DFT results

| compound | symmetry | system | theory | result |
|---|---|---|---|---|
| nickel gallium germanide NiGaGe | F4̄3m | - | r²SCAN | r2SCAN electron-phonon resistivity at 300 K in the lowest-resistivity direction, including any SOC correction 9.58 μΩ cm |
| titanium gallium carbide Ti₃GaC | Cmcm | spin-orbit: if heavy | r²SCAN | r2SCAN electron-phonon resistivity at 300 K in the lowest-resistivity direction, including any SOC correction 16.48 μΩ cm; resistivity anisotropy ρ_max/ρ_min (r2SCAN, with any spin-orbit correction) 4.13; phonon contribution to the electrical resistivity at 77 K (Ziman formula) 2.90 μΩ cm; phonon-limited TCR at 300 K (r2SCAN, including any SOC correction) 0.408 % per K; r2SCAN Drude scattering time τ of electrons at 300 K, including any SOC correction 11.3 fs; plasma frequency ωp (r²SCAN, with any spin-orbit correction) 3.81 eV |
| trigonal BaSi2 | P-3m1 | - | r²SCAN | r2SCAN electron-phonon resistivity at 300 K in the lowest-resistivity direction, including any SOC correction 27.46 μΩ cm |
| scandium zirconium nitride ScZr₃N₄ | Pm3̄m | - | r²SCAN | r2SCAN electron-phonon resistivity at 300 K in the lowest-resistivity direction, including any SOC correction 12.72 μΩ cm |
| C₂GaTi₃ MAX phase | - | - | r²SCAN | r2SCAN electron-phonon resistivity at 300 K in the lowest-resistivity direction, including any SOC correction 13.96 μΩ cm |
| CaY3Ag4 | P4/mmm | - | r²SCAN | r2SCAN electron-phonon resistivity at 300 K in the lowest-resistivity direction, including any SOC correction 17.52 μΩ cm |
| niobium gallium carbide Nb₄GaC₂ | Cmcm | - | r²SCAN | r2SCAN electron-phonon resistivity at 300 K in the lowest-resistivity direction, including any SOC correction 33.09 μΩ cm |
| TiNbB4 | Immm | spin-orbit: if heavy | r²SCAN | r2SCAN electron-phonon resistivity at 300 K in the lowest-resistivity direction, including any SOC correction 5.62 μΩ cm; resistivity anisotropy ρ_max/ρ_min (r2SCAN, with any spin-orbit correction) 1.13; electrical resistivity due to phonon scattering at 77 K in the Ziman approximation, using r2SCAN with any correction for spin-orbit interaction 0.27 μΩ cm; phonon-limited TCR at 300 K (r2SCAN, including any SOC correction) 0.504 % per K; r2SCAN Drude scattering time τ of electrons at 300 K, including any SOC correction 18.4 fs; plasma frequency ωp (r²SCAN, with any spin-orbit correction) 6.68 eV |
| N₂SiTi₃ | P6₃/mmc | - | r²SCAN | r2SCAN electron-phonon resistivity at 300 K in the lowest-resistivity direction, including any SOC correction 49.36 μΩ cm; phonon-limited resistivity–density product at 300 K 257.9 μΩ cm g/cm³ |
| perovskite LaO₃Pd | - | - | r²SCAN | r2SCAN electron-phonon resistivity at 300 K in the lowest-resistivity direction, including any SOC correction 106.96 μΩ cm |
| nickel aluminum germanide Ni₂AlGe₃ | P4̄m2 | spin-orbit: if heavy | r²SCAN | r2SCAN electron-phonon resistivity at 300 K in the lowest-resistivity direction, including any SOC correction 10.67 μΩ cm; resistivity anisotropy ρ_max/ρ_min (r2SCAN, with any spin-orbit correction) 1.31; electrical resistivity due to phonon scattering at 77 K in the Ziman approximation, using r2SCAN with any correction for spin-orbit interaction 1.61 μΩ cm; phonon-limited TCR at 300 K (r2SCAN, including any SOC correction) 0.371 % per K; r2SCAN Drude scattering time τ of electrons at 300 K, including any SOC correction 12.6 fs; plasma frequency ωp (r²SCAN, with any spin-orbit correction) 5.79 eV |
| Ba-La-Rh compound BaLaRh₄ | F4̄3m | - | r²SCAN | r2SCAN electron-phonon resistivity at 300 K in the lowest-resistivity direction, including any SOC correction 36.86 μΩ cm |
| YNiGa4 | Cmcm | spin-orbit: if heavy | r²SCAN | r2SCAN electron-phonon resistivity at 300 K in the lowest-resistivity direction, including any SOC correction 16.05 μΩ cm; resistivity anisotropy ρ_max/ρ_min (r2SCAN, with any spin-orbit correction) 2.24; electrical resistivity due to phonon scattering at 77 K in the Ziman approximation, using r2SCAN with any correction for spin-orbit interaction 3.91 μΩ cm; phonon-limited TCR at 300 K 0.354 % per K; r2SCAN Drude scattering time τ of electrons at 300 K, including any SOC correction 9.7 fs; plasma frequency ωp (r²SCAN, with any spin-orbit correction) 4.81 eV |
| Ru-Al compound Ru₂Al₃ | I4/mmm | - | r²SCAN | r2SCAN electron-phonon resistivity at 300 K in the lowest-resistivity direction, including any SOC correction 6.44 μΩ cm |
| niobium phosphide Nb₃P | I4̄ | - | r²SCAN | r2SCAN electron-phonon resistivity at 300 K in the lowest-resistivity direction, including any SOC correction 232.31 μΩ cm |
| La7Ni3 | P63mc | - | r²SCAN | r2SCAN electron-phonon resistivity at 300 K in the lowest-resistivity direction, including any SOC correction 283.43 μΩ cm |
| niobium vanadium boride NbVB₄ | P6/mmm | - | r²SCAN | r2SCAN electron-phonon resistivity at 300 K in the lowest-resistivity direction, including any SOC correction 10.10 μΩ cm |
| Sc2MgO | R-3m | - | r²SCAN | r2SCAN electron-phonon resistivity at 300 K in the lowest-resistivity direction, including any SOC correction 46.08 μΩ cm |
| Nd-Zn-Ga compound Nd₂Zn₂Ga₃ | Cmcm | - | r²SCAN | r2SCAN electron-phonon resistivity at 300 K in the lowest-resistivity direction, including any SOC correction 31.18 μΩ cm |
| zirconium nickel silicide Zr₃Ni₄Si₄ | Immm | - | r²SCAN | r2SCAN electron-phonon resistivity at 300 K in the lowest-resistivity direction, including any SOC correction 24.01 μΩ cm |
| YRhGa | Pnma | - | r²SCAN | r2SCAN electron-phonon resistivity at 300 K in the lowest-resistivity direction, including any SOC correction 29.11 μΩ cm |
| Sm-Cu-Cd compound Sm₂Cu₂Cd | P4/mbm | - | r²SCAN | r2SCAN electron-phonon resistivity at 300 K in the lowest-resistivity direction, including any SOC correction 48.24 μΩ cm |
| La3CoZn | C2/m | - | r²SCAN | r2SCAN electron-phonon resistivity at 300 K in the lowest-resistivity direction, including any SOC correction 152.94 μΩ cm |
| La-Mg-Ga compound LaMg₂Ga₄ | Immm | - | r²SCAN | r2SCAN electron-phonon resistivity at 300 K in the lowest-resistivity direction, including any SOC correction 24.19 μΩ cm |
| ScZr4N | C2/c | - | r²SCAN | r2SCAN electron-phonon resistivity at 300 K in the lowest-resistivity direction, including any SOC correction 113.13 μΩ cm |
| scandium selenide Sc₆Se₅ | C2/m | - | r²SCAN | r2SCAN electron-phonon resistivity at 300 K in the lowest-resistivity direction, including any SOC correction 106.05 μΩ cm |
| zirconium germanide ZrGe₂ | Cmcm | - | r²SCAN | r2SCAN electron-phonon resistivity at 300 K in the lowest-resistivity direction, including any SOC correction 19.96 μΩ cm |
| Sc₅Se₅Si | Cm | spin-orbit: if heavy | r²SCAN | r2SCAN electron-phonon resistivity at 300 K in the lowest-resistivity direction, including any SOC correction 24.81 μΩ cm; resistivity anisotropy ρ_max/ρ_min (r2SCAN, with any spin-orbit correction) 1.39; electrical resistivity due to phonon scattering at 77 K in the Ziman approximation, using r2SCAN with any correction for spin-orbit interaction 3.55 μΩ cm; phonon-limited TCR at 300 K (r2SCAN, including any SOC correction) 0.382 % per K; r2SCAN Drude scattering time τ of electrons at 300 K, including any SOC correction 21.0 fs; plasma frequency ωp (r²SCAN, with any spin-orbit correction) 2.80 eV |
| Y-Zn-Al compound Y₄Zn₃Al | Pmmm | - | r²SCAN | r2SCAN electron-phonon resistivity at 300 K in the lowest-resistivity direction, including any SOC correction 37.65 μΩ cm |
| Y-Mg-Ag compound YMgAg | P6̄2m | - | r²SCAN | r2SCAN electron-phonon resistivity at 300 K in the lowest-resistivity direction, including any SOC correction 22.96 μΩ cm |
| Nb-Al compound Nb₂Al | P4₂/mnm | - | r²SCAN | r2SCAN electron-phonon resistivity at 300 K in the lowest-resistivity direction, including any SOC correction 118.95 μΩ cm |
| Sc-Pd-Zn compound Sc₄PdZn₃ | Im3̄m | spin-orbit: if heavy | r²SCAN | r2SCAN electron-phonon resistivity at 300 K in the lowest-resistivity direction, including any SOC correction 39.01 μΩ cm; resistivity anisotropy ρ_max/ρ_min (r2SCAN, with any spin-orbit correction) 1.00; electrical resistivity due to phonon scattering at 77 K in the Ziman approximation, using r2SCAN with any correction for spin-orbit interaction 6.86 μΩ cm; phonon-limited TCR at 300 K 0.357 % per K; r2SCAN Drude scattering time τ of electrons at 300 K, including any SOC correction 12.2 fs; plasma frequency ωp (r²SCAN, with any spin-orbit correction) 3.21 eV |